DFT results

DFT (LDA) predicts that N2SnZn (No. 6) has a ΔE relative to the Pna21 configuration of 54.78 meV per atom.